Computed values

compound & symmetry & system & method & remark & result \\
\hline
hafnon (HfSiO$_4$) & - & Al$_\text{Si}$-N$_\text{O}$ pair, charge +1, spin 1/2, about C1 symmetry, nucleus: Si with 4 O at 1.60 to 1.75 Å, 2.55 Å from the atom with the most spin & HSE & this charge is never the stable one & net spin on the atom (in its Voronoi cell) 0.009 electrons; net s spin on the atom (in its PAW sphere) 0.003 electrons; net p spin on the atom (in its PAW sphere) 0.007 electrons; net d spin on the atom (in its PAW sphere) 0.002 electrons \\
ordered Hf$_{0.5}$Zr$_{0.5}$O$_2$ & No. 7 & Co$_\text{Hf}$ center, polar orthorhombic phase, Hf and Zr in alternate (001) planes, charge 0, spin 5/2, about C1 symmetry, nucleus: Co with 6 O at 1.96 to 2.09 Å, part of the defect and with the most spin & HSE & a lower, rearranged state exists & net spin on the atom (in its Voronoi cell) 3.212 electrons; net s spin on the atom (in its PAW sphere) -0.003 electrons; net p spin on the atom (in its PAW sphere) 0.004 electrons; net d spin on the atom (in its PAW sphere) 3.172 electrons \\
zincblende GaAs & - & Ir$_\text{i}$ center, charge +2, spin 1/2, about Cs symmetry, nucleus: Ir with 4 As at 2.42 to 2.46 Å and 1 Ga at 2.43 Å, part of the defect and with the most spin & HSE & - & net spin on the atom (in its Voronoi cell) 0.482 electrons; net s spin on the atom (in its PAW sphere) 0.025 electrons; net p spin on the atom (in its PAW sphere) 0.014 electrons; net d spin on the atom (in its PAW sphere) 0.362 electrons; net f spin on the atom (in its PAW sphere) -0.001 electrons \\
diamond-cubic Ge & - & Mn$_\text{Ge}$ center, at the measured lattice, charge -2, spin 5/2, about Td symmetry, nucleus: Mn with 4 Ge at 2.45 to 2.46 Å, part of the defect and with the most spin & r2SCAN on HSE06 geometries & - & net spin on the atom (in its Voronoi cell) 4.438 electrons \\
rutile TiO2 & P42/mnm & Ru on Ti's site, charge +3, spin 1/2, about Cs symmetry, nucleus: Ru with 6 O at 1.74 to 2.13 Å, part of the defect and with the most spin & PBEsol on HSE06 geometries & - & net spin on the atom (in its Voronoi cell) 0.596 electrons \\
3C-SiC & - & Mg$_\text{Si}$ center, 3C polytype, charge -1, spin 1/2, about C3v symmetry, nucleus: Si with 4 C at 1.88 to 1.89 Å, 3.38 Å from the atom with the most spin, mean of 3 alike & PBEsol on HSE06 geometries & - & net spin on the atom (in its Voronoi cell) 0.000 electrons \\
m-ZrO$_2$ & - & Ca$_\text{Zr}$-F$_\text{O}$ pair, charge 0, spin 1/2, on the O site with 3 Zr at a mean 2.09 Å, about C1 symmetry, nucleus: Zr with 7 O at 2.05 to 2.30 Å, 4.03 Å from the atom with the most spin & r2SCAN on HSE06 geometries & this charge is never the stable one & net spin on the atom (in its Voronoi cell) 0.006 electrons \\
diamond cubic Si & - & Au$_\text{Si}$-Fe$_\text{i}$ pair, charge -1, spin 2, about Cs symmetry, nucleus: Fe with 9 Si at 2.41 to 2.88 Å and 1 Au at 2.53 Å, part of the defect and with the most spin & HSE & the ground state is unsure & net spin on the atom (in its Voronoi cell) 2.996 electrons; net s spin on the atom (in its PAW sphere) 0.027 electrons; net p spin on the atom (in its PAW sphere) 0.022 electrons; net d spin on the atom (in its PAW sphere) 2.892 electrons \\
monoclinic HfO$_2$ & No. 14 & Sr$_\text{Hf}$-v$_\text{O}$ pair, charge +1, spin 1/2, on the O site with 3 Hf at a mean 2.08 Å, about C1 symmetry, nucleus: Hf with 7 O at 2.06 to 2.24 Å, 3.54 Å from the atom with the most spin & HSE & this charge is never the stable one & net spin on the atom (in its Voronoi cell) -0.002 electrons; net d spin on the atom (in its PAW sphere) -0.002 electrons \\
β-Si$_3$N$_4$ & - & substitutional vanadium impurity at the silicon site, charge 0, spin 1/2, about Cs symmetry, nucleus: V with 4 N at 1.84 to 1.87 Å, part of the defect and with the most spin & r2SCAN on HSE06 geometries & - & net spin on the atom (in its Voronoi cell) 0.963 electrons \\
ZrSiO$_4$ & No. 141 & La$_\text{Zr}$-v$_\text{O}$ pair, charge -2, spin 1/2, about Cs symmetry, nucleus: Si with 3 O at 1.69 to 1.72 Å, 3.03 Å from the atom with the most spin & DD-PBE0 on HSE06 geometries & - & net spin on the atom (in its Voronoi cell) 0.100 electrons \\
zincblende InP & No. 216 & Ga$_\text{P}$ center, charge 0, spin 1, about C3v symmetry, nucleus: In with 4 P at 2.56 Å, 4.92 Å from the atom with the most spin, mean of 3 alike & PBEsol on HSE06 geometries & the ground state is unsure & net spin on the atom (in its Voronoi cell) -0.001 electrons \\